r2SCAN+rVV10 with HSE06 band edges predicts that cubic Si (110) covered by trigonal CaI2 (0001), lattice match 2 has a valence band offset (CaI2 relative to Si) of -1.49 eV and a conduction band offset (CaI2 relative to Si) of 1.67 eV.
r2SCAN+rVV10 gives the hexagonal NbN (10-11)/palmierite-type Ba3V2O8 (0001) interface, lattice match 3 a minimum atom–atom distance between film and substrate of 1.99 Å and a dipole potential step across the interface of 3.05 eV.
r2SCAN+rVV10 with HSE06 band edges gives I4/mmm MoSi2(110) on R-3m TlBiS2(10-14), fit 2 (remark: this method failed a lab check: a barrier's change between two metals on one substrate) an EF − Ev at the interface of 0.971 eV.
r2SCAN+rVV10 with HSE06 band edges predicts that Immm Li2PdO2(001) on P-3m1 CaCd2P2(0001) has a valence band offset (Li2PdO2 relative to CaCd2P2) of -1.64 eV and a conduction band offset (Li2PdO2 relative to CaCd2P2) of -0.00785 eV.
r2SCAN+rVV10 with HSE06 band edges gives fcc Cu (111)/orthorhombic Zr3N4 (100) (remark: this method failed a lab check: a barrier's change between two metals on one substrate) an Ec − EF at the interface of 0.157 eV and an EF − Ev at the interface of 1.80 eV.
r2SCAN+rVV10 with HSE06 band edges gives cubic BaSnO3 (110) covered by orthorhombic Sc2S3 (001) a valence band offset (Sc2S3 relative to BaSnO3) of 2.41 eV and a conduction band offset (Sc2S3 relative to BaSnO3) of 1.76 eV.
r2SCAN+rVV10 gives the cubic Pd3Sn (100)/orthorhombic PdS2 (001) interface a minimum atom–atom distance between film and substrate of 2.28 Å and a dipole potential step across the interface of 0.249 eV.
r2SCAN+rVV10 gives smithsonite (zinc carbonate) (R-3c) a ΔHf of -1.62 eV per atom. As measured, ZnCO3 (R-3c) has a formation enthalpy of -810.7 kJ/mol (298 K).
r²SCAN predicts that an Y3Au/amorphous ZrO2 stack (remark: a learned potential made the glass; this method failed a lab check: effective work function on HfO₂) has an effective work function of 3.60 eV.
r2SCAN+rVV10 predicts that the cubic CoAl (110)/fcc Cu (110) interface, lattice match 2 has a work of separation W_sep of 3.37 J/m^2, a minimum atom–atom distance between film and substrate of 2.36 Å and a ΔΦ (CoAl relative to Cu) of 0.397 eV.
r2SCAN+rVV10 with HSE06 band edges gives orthorhombic P2O5 (100) covered by rhombohedral Al2O3 (01-12) a valence band offset (Al2O3 relative to P2O5) of 3.68 eV and a conduction band offset (Al2O3 relative to P2O5) of 4.27 eV.
r2SCAN+rVV10 gives the cubic BaTe (100)/hexagonal CaIn2P2 (0001) interface a work of separation W_sep of 0.807 J/m^2, a minimum atom–atom distance between film and substrate of 2.95 Å and a dipole potential step across the interface of -1.49 eV.
r2SCAN+rVV10 predicts that the face-centered cubic Ag (110)/sillenite Bi12GeO20 (110) interface has a minimum atom–atom distance between film and substrate of 2.31 Å and a dipole potential step across the interface of 0.307 eV.
r2SCAN+rVV10 gives the cubic NiAl (111)/tetragonal K2PdCl4 (100) interface a minimum atom–atom distance between film and substrate of 2.19 Å and a dipole potential step across the interface of 1.10 eV.
r2SCAN+rVV10 predicts that Fm-3m VH2(110) on I4/mcm KN3(001) (remark: this method failed a lab check: work of separation) has a work of separation W_sep of 1.21 J/m^2.
r2SCAN+rVV10 with HSE06 band edges gives tetragonal HfO2 (101) covered by rhombohedral RbLaO2 (0001) a valence band offset (RbLaO2 relative to HfO2) of 5.20 eV and a conduction band offset (RbLaO2 relative to HfO2) of 3.64 eV.